Calculated properties

rhombohedral LiSnAs (R-3m, no. 166)
functional: DFT (PBEsol)
theoretical band gap: 0.00 eV